Calculated properties

Within DFT-HSE06, O on N's site next to O on N's site in wurtzite AlN in P63mc (charge -1, spin 1/2, about C1 symmetry, nucleus: Al with 4 N at 1.85 to 1.90 Å, 5.32 Å from the atom with the most spin) (remark: this charge is never the stable one; the isotropic part lacks core polarization) is found to have a principal ²⁷Al hyperfine value (smallest in size) of 26.8 MHz, a principal ²⁷Al hyperfine value (middle in size) of 27.0 MHz and a principal ²⁷Al hyperfine value (largest in size) of 31.0 MHz.